| Formula | System | Theory | Remark | Quadrupole coupling C_Q of ⁶⁷Zn [MHz] |
|---|---|---|---|---|
| amorphous InGaZnO4 | Zn atom (bonded to 4 O; 3.47 Å from the defect) at an O vacancy (charge +2; the missing O was bonded to 1 In, 1 Ga and 2 Zn; nearest metals Zn at 1.9 Å, Ga at 2.1 Å, Zn at 2.5 Å, In at 3.0 Å and Ga at 3.1 Å) | LAK on r2SCAN geometries | such values missed their lab check; a learned potential made the glass | -30.8 |
| amorphous phase of In-Ga-Zn-O with 1:3:6 cation stoichiometry | Zn atom (bonded to 4 O; 2.96 Å from the defect) at an O vacancy (charge 0; the missing O was bonded to 1 In and 2 Zn; nearest metals Zn at 1.6 Å, Zn at 1.7 Å, In at 1.9 Å, Zn at 3.0 Å and Zn at 3.0 Å) | LAK on r2SCAN geometries | such values missed their lab check; a learned potential made the glass | -18.6 |